According to PET-MAD-S 1.6 (machine-learned potential), hexagonal Rb₅NaSe₃ [P6̄2m] has an E_form of -1.1 eV/atom.
At the PBE level, tetragonal MnRuGa₂ [P4/mmm] (remark: doubtful: it includes the strain energy of another functional's geometry) shows an E_form of -0.2 eV/atom.
According to revPBE, tetragonal La₂TiFeO₆ [P4/mmm] (remark: doubtful: it includes the strain energy of another functional's geometry) has an E_form of -2.7 eV/atom.
At the LAK level, Co2Li11 [I-43m] (remark: not the ground state; doubtful: it includes the strain energy of another functional's geometry) shows an E_form of 0.2 eV/atom.
According to SevenNet-0 (machine-learned potential), In2Al3BN6 [Cm] has an E_form of -0.7 eV/atom.
According to r2SCAN+rVV10, monoclinic HfPtSe₂Te₂ [P2/m] (remark: doubtful: it includes the strain energy of another functional's geometry) has an E_form of -0.7 eV/atom.
According to PBEsol, HfZr2GeO8 [Amm2] has an E_form of -3.0 eV/atom.
According to LAK, monoclinic Cd₄SnSiO₈ [C2/m] (remark: doubtful: it includes the strain energy of another functional's geometry) has an E_form of -1.7 eV/atom.
At the PET-OMat-S+D3(BJ) (machine-learned potential) level, InGaS2 [P3m1] shows an E_form of -0.6 eV/atom.
According to LDA, SnGeSi8 [R3m] (remark: doubtful: it includes the strain energy of another functional's geometry) has an E_form of 0.1 eV/atom.
According to PET-OMat-S+D3(BJ) (machine-learned potential), trigonal In₃GaTeSe₃ [P3m1] has an E_form of -0.4 eV/atom.
At the SevenNet-0 (machine-learned potential) level, Au2GeS3 [Cc] (remark: doubtful: it relaxed to a cell whose proportions differ from the given one's by over 8%) shows an E_form of -0.1 eV/atom.
According to LDA, cubic AlVO₃ [Pm3̄m] has an E_form of -2.2 eV/atom.
At the PET-OMat-S (machine-learned potential) level, tetragonal Cr₃PbP [P4̄2₁m] shows an E_form of 0.3 eV/atom.
At the PBE level, monoclinic Sc₂YAlN₄ [C2/m] shows an E_form of -1.5 eV/atom.
According to PBEsol, tetragonal Ti₂NbN₃ [I4/mmm] has an E_form of -1.7 eV/atom.